Simulation summary

ferroelectric lithium metatantalate, F_O; r2SCAN meta-GGA; number of unpaired electrons (q = +1): 0.0; number of unpaired electrons (q = 0): 1
magnesium aluminium oxide spinel (Fd-3m), N_i; r2SCAN meta-GGA (remark: the spin is unsure; a lower state may be missing); number of unpaired electrons (q = +3): 0.0; number of unpaired electrons (q = +1): 2; number of unpaired electrons (q = 0): 1; number of unpaired electrons (q = -1): 0.0; number of unpaired electrons (q = -3): 0.0; N local moment for q = +1 (PAW sphere): 0.82 Bohr magnetons
cubic yttrium sesquioxide, N_O; r2SCAN meta-GGA (remark: the spin is unsure); number of unpaired electrons (q = +3): 2; number of unpaired electrons (q = +2): 1; number of unpaired electrons (q = 0): 1; number of unpaired electrons (q = -1): 0.0; N local moment for q = +3 (PAW sphere): 0.89 Bohr magnetons; N local moment for q = +2 (PAW sphere): 0.47 Bohr magnetons
zircon (ZrSiO4), Sc_Zr; r2SCAN meta-GGA; number of unpaired electrons (q = +1): 0.0; number of unpaired electrons (q = 0): 1; number of unpaired electrons (q = -1): 0.0
2H-tungsten(IV) sulfide, Co_i; r2SCAN+rVV10 (remark: a lower state may be missing); number of unpaired electrons (q = +1): 2; number of unpaired electrons (q = 0): 1; number of unpaired electrons (q = -1): 0.0; Co local moment for q = +1 (PAW sphere): 1.61 Bohr magnetons; Co local moment for q = 0 (PAW sphere): 0.79 Bohr magnetons
rhombohedral aluminium trifluoride, H_i; r2SCAN meta-GGA; number of unpaired electrons (q = +1): 0.0; number of unpaired electrons (q = 0): 1; number of unpaired electrons (q = -1): 0.0; H local moment for q = 0 (PAW sphere): 0.40 Bohr magnetons
beta-Si3N4 (P63/m), Hf on Si's site; r2SCAN meta-GGA (remark: the spin is unsure); number of unpaired electrons (q = 0): 0.0; number of unpaired electrons (q = -1): 1; number of unpaired electrons (q = -2): 0.0; number of unpaired electrons (q = -4): 0.0; Hf local moment for q = -1 (PAW sphere): 0.35 Bohr magnetons
Al7BN8 (Cm), Mg_Al, ordered-alloy cell, site 4b, N coordination number 4, mean interatomic distance to these N atoms 1.90 Å; r2SCAN meta-GGA (remark: a lower state may be missing); number of unpaired electrons (q = -1): 0.0